Simulation summary

Q: What does r²SCAN+rVV10 give for the reaction O-H* + Hf(NMe2)4 → O-Hf(NMe2)3* + HNMe2 (Hf(NMe2)4 = tetrakis(dimethylamido)hafnium) at a full inhibitor layer of aniline (bound by aniline + OH* → C6H6N* + H2O; 3.6 per nm²), less one molecule per cell, on OH-covered wurtzite CoO(0001) (5.7 bridging OH/nm²) as a model for the native oxide on Co (A = 1.40 nm² per cell) (remark: the reference layer relaxed to a lower form)?
A: The Bader atomic charge of the O atom taking part in the reaction, at the transition state is -1.31 e, the Bader atomic charge of the H atom taking part in the reaction, at the transition state is 0.55 e, the Bader atomic charge of the Hf atom taking part in the reaction, at the transition state is 2.48 e and the Bader atomic charge of the N atom taking part in the reaction, at the transition state is -1.24 e.